First-principles data

Q: What does r2SCAN give for magnesium at the Mo(110)//bcc Ta(110) coincidence interphase boundary (one solute atom per 0.63 nm², matched at 9:8 surface cells, rotated by 19.5°, Ta strained by 1.1% and 1.1%) (remark: this method missed its lab check; an idealized interface, with no sites tried inside the Ta; an atom of the conductor has entered the other material)?
A: The free-surface minus interface segregation energy per solute atom (Rice-Wang, negative = embrittling), with the solute on the Ta fracture surface is -1.32 eV and the change in work of separation per area for cleavage that leaves the solute on tantalum is -0.33 J m-2.

Q: What does ωB97X-D3(BJ) give for the gas-phase insertion pathway from SiCl(CH3)3 + SiHCl to CH3SiHClSiCl(CH3)CH3?
A: The entropy of activation at 298 K and 1 bar (singlet pathway, from separated reactants) is -174.1 J/(mol K) and the ΔZPVE from the separated reactants to the singlet TS is 8.1 kJ/mol.

Q: What does r²SCAN+rVV10 give for cation-substituted wurtzite AlN with 25 Mg and 25 Hf atoms per 100 cation sites and the dopants filling neighboring c-plane layers one at a time (stress-free, Al24Mg12Hf12N48 cell) (remark: this method missed its lab check)?
A: The kt² is 9.2 %.

Task: estimate the r²SCAN ΔSCF result for a substitutional boron impurity at the beryllium site (BBe) in wurtzite beryllium oxide (space group P63mc, No. 186) (charge -1, atom: Be with 4 O at 1.64 to 1.94 Å, 1 B at 1.84 Å and 1 Be at 2.10 Å, 1.8 Å from the defect) (remark: such values missed their lab check, which had only other elements; functionals differ on Be's initial-state shifts).
Answer: initial-state contribution to the Be 1s core-level shift relative to the perfect crystal -0.89 eV and final-state relaxation contribution to the Be 1s BE shift from the perfect-lattice value -0.50 eV